Simulation summary

Ga8As7P (No. 216) by r2SCAN's bands fitted to HSE06's (with spin-orbit coupling) => band gap of the bands used, in HSE06 with spin-orbit coupling 1.33 eV
BaMg2S3 (No. 12) by HSE06 => formation energy -1.76 eV/atom
BiIn4Se3 (No. 139) by Eliashberg theory (on r2SCAN's linear response, with PBEsol's spin-orbit correction) => Sommerfeld coefficient γ in r2SCAN, with any correction for spin-orbit coupling 13.45 mJ/(mol K²), superconducting temperature by anisotropic Eliashberg theory in r2SCAN, with any correction for spin-orbit coupling 5.5 K, electron-phonon coupling λ 0.97, superconducting temperature by isotropic Eliashberg theory 5.4 K, spread of the superconducting gap over the Fermi surface in r2SCAN, with any correction for spin-orbit coupling 24 %, London penetration depth without defects in r2SCAN, with any correction for spin-orbit coupling 55 nm
SrZn2O3 (Cmc21), temperature: 300, grain: 20 by HSE06 => lattice thermal conductivity in its best direction at 300 K by the Boltzmann equation in HSE06 6.51 W/(m K), mean lattice thermal conductivity with one isotope of each element at 300 K by the Boltzmann equation in HSE06 5.66 W/(m K), share of the heat-carrying phonons' scattering that is by four-phonon collisions at 300 K by the Boltzmann equation in HSE06 9.8 %, free path beyond which half of the heat is carried at 300 K by the Boltzmann equation in HSE06 33.9 nm, lattice thermal conductivity along a at 300 K by the Boltzmann equation in HSE06 4.49 W/(m K), lattice thermal conductivity along b at 300 K by the Boltzmann equation in HSE06 5.75 W/(m K)
Cu2ZnGeTeS3 (No. 1), temperature: 300 by derived from AMSET without the carriers' screening of phonons (r2SCAN's bands fitted to HSE06's, with spin-orbit coupling), and from the phonons' Boltzmann equation (r2SCAN+rVV10) => peak figure of merit with electrons at 900 K for the lattice scaled from 300 K 0.535
TaMnPd6(111) surface (No. 123) by r²SCAN => surface energy 1.89 J/m2
P2Se5 (No. 14) by HSE06 => complexity factor of the electrons in HSE06 2.2, electron mass in HSE06, in the lightest direction 0.95 mₑ, electron mass in HSE06, in the heaviest direction 3.73 mₑ, least vertical distance from the electrons' band to the next, near its edge, in HSE06 0.00 eV, assured complexity factor of the electrons in HSE06 2.2, assured density-of-states mass of the electrons in HSE06 3.01 mₑ
defect chalcopyrite ZnGa2S4 by an independent-particle absorption spectrum (r2SCAN, shifted to HSE06's gap) => computed height of the onset of absorption above the band gap 0.03 eV, birefringence at 589 nm 0.003, refractive index at 589 nm 2.46
ZrSn(BO3)2 (No. 148) by HSE06 => computed least direct gap 4.69 eV, computed band gap with spin-orbit coupling 4.57 eV, density 4.46 g/cm³, energy above competing phases 76 meV/atom
MnRhGe (Ima2) by r2SCAN, for the best-conducting or the mean polarisation (remark: above a zero of ε1 at 0.61 eV that is too damped to count) => energy of the lowest plasmon for the best-conducting or the mean polarisation 19.52 eV
Nd3PS3 (No. 161), no spin by r²SCAN (remark: 4f levels left out) => computed band gap 1.17 eV
PbGe2I6 (No. 166) by HSE06+D3 => magnetic moment 0.00 μB/atom
Zr4N (No. 64) by r²SCAN => density 6.44 g/cm³, energy above competing phases -2 meV/atom, cohesive energy 6.34 eV/atom, states at Fermi level 0.55 per eV per atom
Mg2InSbO6 (No. 146) by HSE06 => computed band gap 4.07 eV
Ti4MoN4 (No. 87) by r²SCAN => density 6.10 g/cm³, energy above competing phases 98 meV/atom, cohesive energy 6.46 eV/atom, states at Fermi level 0.29 per eV per atom
CaAs2P (No. 2) by r2SCAN+rVV10 => density 4.17 g/cm³, energy above competing phases 5 meV/atom, cohesive energy 3.69 eV/atom